Calculated properties

- Ac2PH2Cl (space group #164): r²SCAN volume per atom 21 Å3/atom